Simulation summary

PtSrP₂ (space group P2/m) by GGA-PBEsol (remark: without LO-TO splitting) => top optical phonon 393 cm-1
fluorite-type Ga₂Pt (space group Fm3̄m) by r²SCAN (remark: without LO-TO splitting) => top optical phonon 167 cm-1